Calculated properties

| compound | symmetry | case | method | E_vac − EF [eV] |
|---|---|---|---|---|
| CoSn2(101) | I4/mcm | film thickness 6.1 Å | DFT (PBEsol) | 4.33 |
| WPd5Cu4(110) | P4/mmm | film thickness 7.9 Å | WC | 4.81 |